Simulation summary

formula & system & method & remark & result \\
\hline
freestanding (110) film of cubic-phase CeO2 (fluorite, space group Fm-3m) with a thickness of 8 cation layers & in-plane cell optimized, areas taken as A0 (as cut), no surface passivation & r²SCAN+rVV10 & the same calculation in HSE06 missed its lab check; the k-mesh can miss a band edge & depth of the bulk valence band maximum below the average of the two surface vacuum levels 5.53 eV \\
single Ni adatom on a free-standing pristine GaS monolayer & - & HSE06+rVV10 on r²SCAN+rVV10 geometries & not checked against measurements; a trap on the path costs more to leave & energy barrier for passing through the monolayer from the landing site 0.78 eV \\
amorphous HfO2 with 6.7 OH per nm² & reaction HfCl4 → HfCl3* + Cl* at a full inhibitor layer of trimethoxy(phenyl)silane (bound by SiPh(OMe)3 + H* → SiC8H11O2* + CH4O; 2.5 per nm²), 1.19 nm² cell, gas at 10 Pa & transition-state theory on rev-vdW-DF2//r²SCAN+rVV10 & not checked against measurements; an unconfirmed saddle; one patch of a glass that a learned potential made; the product can fall back, so it assumes a further step that takes 1 s; with estimated vibrations & log10 of the net turnover frequency in s⁻¹ at 150 °C, neglecting competing reactions -24.4; log10 of the net turnover frequency in s⁻¹ at 250 °C, neglecting competing reactions -22.3; log10 of the net turnover frequency in s⁻¹ at 350 °C, neglecting competing reactions -20.8 \\
methylated a-SiO2 (SiOCH model) with 2.8 Si-CH3 and 1.4 OH per nm² & reaction O-H* + Hf(NEtMe)4 → O-Hf(NEtMe)3* + HNEtMe (Hf(NEtMe)4 = tetrakis(ethylmethylamido)hafnium), supercell area 1.45 nm², p_gas = 10 Pa & transition-state theory on r²SCAN+rVV10 & this method missed its lab check on sticking probabilities; an upper limit; no saddle was found; one patch of a glass that a learned potential made; the slab may have a lower form & log10 of the reactive sticking coefficient at 250 °C 0.0 \\